Simulation summary

monoclinic Rb(O$_2$)$_3$ (C2/c) was studied in HSE06, where its calculated direct gap E$_g$^dir equals 0.49 eV.
monoclinic Fr$_2$ZnBr$_4$ (P2$_1$/m) was studied in r²SCAN+rVV10, where its calculated direct gap E$_g$^dir equals 4.14 eV, its calculated band gap with SOC equals 4.02 eV and its calculated direct band gap with SOC equals 4.02 eV.
Within HSE06, CaBiO2(NO3) (Imm2) is found to have a calculated direct gap E$_g$^dir of 3.81 eV, a calculated band gap with SOC of 3.44 eV and a calculated direct band gap with SOC of 3.66 eV.
Within HSE06, monoclinic Cs$_3$Ag(PO$_4$)$_2$ (C2/m) is found to have a calculated direct gap E$_g$^dir of 1.95 eV and a calculated band gap with SOC of 1.88 eV.
beta-calcium nitride was studied in GW (G0W0 from r²SCAN), where its calculated direct gap E$_g$^dir equals 1.94 eV, its Z factor at the valence band edge equals 0.71 and its quasiparticle weight at the conduction band minimum equals 0.77. Experiment gives Ca3N2 (α, anti-bixbyite, Ia-3) a band gap of 1.55 eV.
monoclinic Na$_2$CaPbCl$_8$ (P2/m) was studied in r²SCAN+rVV10, where its calculated direct gap E$_g$^dir equals 1.09 eV and its calculated band gap with SOC equals 1.05 eV.
Within HSE06, Pb3(B3O7)(NO3) (Pnma) is found to have a calculated direct gap E$_g$^dir of 4.51 eV, a calculated band gap with SOC of 4.30 eV and a calculated direct band gap with SOC of 4.30 eV.
GdBrCl2 (C2/m) was studied in r²SCAN+rVV10, where its calculated direct gap E$_g$^dir equals 3.81 eV.
Within HSE06, hexagonal RbSc$_2$InS$_4$ (P$\bar{6}$m2) is found to have a calculated direct gap E$_g$^dir of 2.79 eV and a calculated band gap with SOC of 1.84 eV.
orthorhombic BaY$_2$Te$_4$ (Pnma) was studied in HSE06, where its calculated direct gap E$_g$^dir equals 1.41 eV, its calculated band gap with SOC equals 1.17 eV and its calculated direct band gap with SOC equals 1.17 eV.
Within HSE06, monoclinic HfSn(PO$_4$)$_2$ (C2/m) is found to have a calculated direct gap E$_g$^dir of 5.17 eV, a calculated band gap with SOC of 5.06 eV and a calculated direct band gap with SOC of 5.10 eV.
triclinic PtC$_6$N$_4$H$_{12}$Cl$_2$ (P$\bar{1}$) was studied in r²SCAN+rVV10, where its calculated direct gap E$_g$^dir equals 3.16 eV and its calculated band gap with SOC equals 2.99 eV.
Within r2SCAN, hexagonal lithium zinc antimonide is found to have a calculated direct gap E$_g$^dir of 0.81 eV and a calculated band gap with SOC of 0.62 eV.
C18H20N6O10 (C2) was studied in HSE06, where its calculated direct gap E$_g$^dir equals 3.05 eV and its calculated band gap with SOC equals 2.88 eV.
SbPO4 (P21/m) was studied in HSE06, where its calculated direct gap E$_g$^dir equals 5.83 eV, its calculated band gap with SOC equals 5.42 eV and its calculated direct band gap with SOC equals 5.76 eV.
Within r²SCAN+U, trigonal Ba$_3$NiRuSbO$_9$ (P$\bar{3}$m1) is found to have a calculated direct gap E$_g$^dir of 1.37 eV and a calculated band gap with SOC of 1.29 eV.
monoclinic C$_{10}$H$_{11}$CrNO$_2$ (P2$_1$/m) was studied in HSE06, where its calculated direct gap E$_g$^dir equals 4.14 eV and its calculated band gap with SOC equals 4.14 eV.
Within HSE06, cubic K$_3$BiTe$_3$ (P2$_1$3) is found to have a calculated direct gap E$_g$^dir of 2.17 eV, a calculated band gap with SOC of 1.68 eV and a calculated direct band gap with SOC of 1.75 eV.
rhombohedral K$_3$Ag$_3$MgBr$_8$ (R$\bar{3}$m) was studied in HSE06, where its calculated direct gap E$_g$^dir equals 3.97 eV and its calculated band gap with SOC equals 3.79 eV.
monoclinic TlPuCl$_5$ (C2/c) was studied in HSE06, where its calculated direct gap E$_g$^dir equals 2.23 eV.
orthorhombic AgPb$_2$NpS$_5$ (Cmc2$_1$) was studied in r²SCAN+rVV10, where its calculated direct gap E$_g$^dir equals 0.65 eV and its calculated band gap with SOC equals 0.43 eV.
Within r2SCAN, cubic K$_2$LaIO$_6$ (Fm$\bar{3}$m) is found to have a calculated direct gap E$_g$^dir of 3.25 eV and a calculated band gap with SOC of 3.23 eV.
Within HSE06, orthorhombic K$_2$CuCrSe$_4$ (Fddd) is found to have a calculated direct gap E$_g$^dir of 0.58 eV.
trigonal CsHgIrF$_6$ (P312) was studied in HSE06, where its calculated direct gap E$_g$^dir equals 2.31 eV, its calculated band gap with SOC equals 1.77 eV and its calculated direct band gap with SOC equals 1.91 eV.
tetragonal Rb$_2$PaMoO$_6$ (I4/mmm) was studied in HSE06, where its calculated direct gap E$_g$^dir equals 1.69 eV.
Within HSE06, monoclinic MnPt$_2$Se$_6$ (C2/m) is found to have a calculated direct gap E$_g$^dir of 0.40 eV and a calculated band gap with SOC of 0.33 eV.
trigonal Cs$_4$BaP$_6$O$_{18}$ (P31c) was studied in HSE06, where its calculated direct gap E$_g$^dir equals 6.99 eV and its calculated band gap with SOC equals 6.98 eV.
Within r2SCAN, orthorhombic BaCdO$_2$ (Pnma) is found to have a calculated direct gap E$_g$^dir of 1.55 eV.
In3VF6 (Pnnm) was studied in HSE06, where its calculated direct gap E$_g$^dir equals 2.12 eV.
Within HSE06, monoclinic CuCrV$_4$O$_{12}$ (C2) is found to have a calculated direct gap E$_g$^dir of 1.50 eV.
Within HSE06, tetragonal ordered Ge$_{0.5}$Si$_{0.5}$O$_2$ (I$\bar{4}$) is found to have a calculated direct gap E$_g$^dir of 6.88 eV and a calculated band gap with SOC of 6.79 eV.
Within HSE06, C15H8F5NO3 (P21) is found to have a calculated direct gap E$_g$^dir of 4.46 eV and a calculated band gap with SOC of 4.42 eV.